Q: What does r²SCAN give for AuZnGe in F-43m?
A: The Fermi-level DOS projected onto Au 5d orbitals (per eV per Au atom) is 0.073, the Fermi-level DOS projected onto Zn 3d orbitals (per eV per Zn atom) is 0.009, the Fermi-level DOS projected onto Ge 4s orbitals (per eV per Ge atom) is 0.024 and the Fermi-level DOS projected onto Ge 4p orbitals (per eV per Ge atom) is 0.50.

Task: estimate the r2SCAN+rVV10 result for BaGaN in Pmma.
Answer: Fermi-level DOS projected onto Ba 5d orbitals (per eV per Ba atom) 0.12, Fermi-level DOS projected onto Ga 4s orbitals (per eV per Ga atom) 0.021, Fermi-level DOS projected onto Ga 4p orbitals (per eV per Ga atom) 0.16 and Fermi-level DOS projected onto N 2p orbitals (per eV per N atom) 0.15

Task: estimate the r²SCAN result for SrCaPd<sub>2</sub>P<sub>2</sub> in P-3m1.
Answer: Fermi-level DOS projected onto Sr 4d orbitals (per eV per Sr atom) 0.25, Fermi-level DOS projected onto Ca 3d orbitals (per eV per Ca atom) 0.23, Fermi-level DOS projected onto Pd 4d orbitals (per eV per Pd atom) 0.49 and Fermi-level DOS projected onto P 3p orbitals (per eV per P atom) 0.72

Q: What does r²SCAN give for La<sub>8</sub>Si<sub>5</sub>Bi in I-4?
A: The Fermi-level DOS projected onto La 5d orbitals (per eV per La atom) is 0.90, the Fermi-level DOS projected onto La 4f orbitals (per eV per La atom) is 0.064, the Fermi-level DOS projected onto Si 3p orbitals (per eV per Si atom) is 0.10, the Fermi-level DOS projected onto Bi 6s orbitals (per eV per Bi atom) is 0.006 and the Fermi-level DOS projected onto Bi 6p orbitals (per eV per Bi atom) is 0.069.

Q: What does r²SCAN give for MnCo2Al4 in R-3m?
A: The Fermi-level DOS projected onto Mn 3d orbitals (per eV per Mn atom) is 0.32, the Fermi-level DOS projected onto Co 3d orbitals (per eV per Co atom) is 0.57 and the Fermi-level DOS projected onto Al 3p orbitals (per eV per Al atom) is 0.15.

Q: What does r²SCAN give for Y4GeAsS2 in P2/m?
A: The Fermi-level DOS projected onto Y 4d orbitals (per eV per Y atom) is 0.33, the Fermi-level DOS projected onto Ge 4s orbitals (per eV per Ge atom) is 0.001, the Fermi-level DOS projected onto Ge 4p orbitals (per eV per Ge atom) is 0.11, the Fermi-level DOS projected onto As 4s orbitals (per eV per As atom) is 0.002, the Fermi-level DOS projected onto As 4p orbitals (per eV per As atom) is 0.063 and the Fermi-level DOS projected onto S 3p orbitals (per eV per S atom) is 0.046.

Q: What does r²SCAN give for Pd8Al2Sn in Immm?
A: The Fermi-level DOS projected onto Pd 4d orbitals (per eV per Pd atom) is 0.21, the Fermi-level DOS projected onto Al 3p orbitals (per eV per Al atom) is 0.31, the Fermi-level DOS projected onto Sn 5s orbitals (per eV per Sn atom) is 0.090 and the Fermi-level DOS projected onto Sn 5p orbitals (per eV per Sn atom) is 0.33.

Task: estimate the r²SCAN result for SrLa<sub>2</sub>In<sub>2</sub> in P4/mbm.
Answer: Fermi-level DOS projected onto Sr 4d orbitals (per eV per Sr atom) 0.32, Fermi-level DOS projected onto La 5d orbitals (per eV per La atom) 0.86, Fermi-level DOS projected onto La 4f orbitals (per eV per La atom) 0.064, Fermi-level DOS projected onto In 5s orbitals (per eV per In atom) 0.008 and Fermi-level DOS projected onto In 5p orbitals (per eV per In atom) 0.52